## Ru(0001)-(2×2)-O (0.25 ML, hcp sites), reaction BuSH → SBu* + H* (by S-H scission, with the H going to the surface's O; BuSH = butanethiol), 1.01 nm² cell
optB88-vdW//r2SCAN+rVV10 results
remark: not checked against measurements
reaction energy to the adsorbed products relative to the separated reactants (annealed surface): -1.95 eV

## InGaZnO4 in the amorphous state, O atom (bonded to 1 In, 1 Ga and 1 Zn; 2.29 Å from the defect) at interstitial H (charge -1; as a hydroxyl; nearest metals Ga at 2.5 Å, Ga at 2.7 Å, In at 2.7 Å, Zn at 2.7 Å and Ga at 2.8 Å)
LAK on r2SCAN geometries results
remark: such values missed their lab check; a learned potential made the glass; it may ionize in a larger cell; metals trap two of the electrons, and in HSE06 such forms are almost never as stable as charge +1; includes a lasting rearrangement of the glass
¹⁷O quadrupole coupling C_Q (eQV_zz/h): 4.46 MHz

## silicon (100) surface in the 2×1 reconstruction with one hydrogen atom at each end of every dimer, etch step H2O2(g) → OH (on the site's neighbour Si) + OH (on the site's own Si), with the surface's Si-Si parted (the first reaction of H2O2 near the Si-O back bond of (*O)2(*SiH)SiH; O inserted in two of its back bonds), 1.18 nm² cell
RPBE//r2SCAN+rVV10 results
remark: not checked against measurements
E_ads of the reactant (negative if bound): 0.16 eV
reaction energy ΔEr (product relative to isolated reactants): -5.09 eV

## the reaction Rh(hfac)* + H* → Rh* + Hhfac* on Rh(111), Hhfac: hexafluoroacetylacetone (enol), hfac: hexafluoroacetylacetonate
optB88-vdW//rev-vdW-DF2 results
remark: this method puts whole depositions too far uphill
reaction energy with each species adsorbed separately: 0.20 eV

## amorphous HfO2 with 6.7 OH per nm², recoil ejection of OH from the surface, kick along the outward normal to the group OH as a whole, which has 1 O-Hf bond to the surface and whose O lies 0.54 Å below the highest atom, 1.19 nm² cell at 0 K, one trajectory after a recoil of 6.675 eV
r2SCAN molecular dynamics results
remark: a learned potential made the glass
magnetisation integrated within the OH group's atomic spheres at t = 6.35 fs: 0.00 μ_B
magnetisation integrated within the OH group's atomic spheres at t = 13.46 fs: 0.00 μ_B
magnetisation integrated within the OH group's atomic spheres at t = 20.19 fs: 0.00 μ_B
magnetisation integrated within the OH group's atomic spheres at t = 29.11 fs: 0.00 μ_B
magnetisation integrated within the OH group's atomic spheres at t = 39.61 fs: 0.00 μ_B
magnetisation integrated within the OH group's atomic spheres at t = 51.61 fs: 0.33 μ_B

## tetragonal (P42/nmc) Hf0.5Zr0.5O2 with N on 1.56% of the anion sites and F on 1.56% of the anion sites, stress-free, one quasi-random Hf16Zr16O62NF cell
PBEsol results
remark: not checked against measurements
average high-frequency dielectric constant ε∞: 5.39

## OH-terminated amorphous SiO2 (4.1 OH nm⁻²), Cl atom (in AlCl2; bonded to Al; accepting 2 H bonds from O) of the adsorbed product of the step O-H* + AlCl3 → O-AlCl2* + HCl, coverage 0.69 per nm²
PBEsol ΔSCF on r2SCAN+rVV10 geometries results
remark: not checked against measurements; one small patch, and a learned potential made the glass; the surface is metastable, as it has a lower form; the product may have lower forms
Cl 2p3/2 binding energy shift relative to Cl bonded to Al in gas-phase AlCl3: -0.97 eV

## Ti at the Σ7 (321)[-111] symmetric tilt grain boundary in bcc Mo, 1.08 solute atoms per nm²
RPBE results
remark: the same calculation in r2SCAN missed its lab check; the solute's site lies off the boundary plane
strongest-binding-site segregation energy, relative to the most stable site in bulk Mo (negative if bound): 0.00 eV

## the aqueous equilibrium [Zn(C2H3N3)(H2O)5]²⁺ + C2H3N3 ⇌ [Zn(C2H3N3)2(H2O)4]²⁺ + H2O, ligand, in any protonation state: 1,2,4-triazole
ωB97M-V/SMD//B3LYP-D4 with no outer waters results
remark: this method missed its lab check; the method's mean absolute error on like measurements is 8.1 log units
log10 of the association constant at 25 °C: -1.3
ΔG°_rxn(25 °C): 7.7 kJ mol⁻¹

## the reaction cyclo[CCHCHCHCHCH]* → cyclo[CCCHCHCHCH]* + H* on Mo/N-terminated β-Mo2N(001)
RPBE//rev-vdW-DF2 results
remark: not checked against measurements
reaction energy with each species adsorbed separately: -0.06 eV

## As incorporated on the Si sublattice where Si-terminated CoSi2(111) meets Ru(0001) in a coincidence lattice, one solute atom per 0.86 nm², matched at 7:13 surface cells, rotated by 5.2°, Ru strained by 2% and 2%
RPBE results
remark: not checked against measurements; an idealized interface, with no sites tried inside the Ru
E_seg at the most stable segregation site, relative to a substitutional site in bulk CoSi2 (negative if bound): -0.22 eV

## gaseous W(CO)2⁺, quartet, cation of: dicarbonyltungsten
r2SCAN-D4//ωB97X-D3(BJ) results
remark: the doublet is spin-contaminated, so the true gap may differ much; a ground state's spin is unsure
relative electronic energy of the doublet state (quartet = 0): 0.48 eV

## tetragonal (P42/nmc) ZrO2 with Ga on 12.5% of the cation sites and F on 6.25% of the anion sites, stress-free, one quasi-random Zr28Ga4O60F4 cell
r2SCAN results
remark: not checked against measurements; the tetragonal cell is distorted, and is tetragonal only on average
average high-frequency dielectric constant ε∞: 4.78

## adsorbed MoO2Cl2 on clean RuAl(110), coverage 1.00 per nm², intact
r2SCAN+rVV10 results
remark: partly dissociated, with a bond stretched by over 18%; at best metastable, as a reacted form is lower in r2SCAN+rVV10
sum of the net atomic Bader charges over the adsorbate: -1.44 e
ΔΦ: 0.13 eV

## free pair of neutral chlorine and tungsten atoms, lowest electronic state found, head-on collision, by centre-of-mass energy
scalar-relativistic ωB97M-V results
remark: not checked against measurements
minimum interatomic separation R_min in a collision at 300 eV: 0.825 angstrom
minimum interatomic separation R_min in a collision at 1000 eV: 0.589 angstrom
minimum interatomic separation R_min in a collision at 3000 eV: 0.4173 angstrom

## anatase O2Ti, W(Ti) defect, with the pure elements as reservoirs
r2SCAN with HSE06 band edges results
remark: not checked against measurements
energy of defect formation with the Fermi level at the gap centre: 0.90 eV
equilibrium charge state for a mid-gap Fermi level: 2 e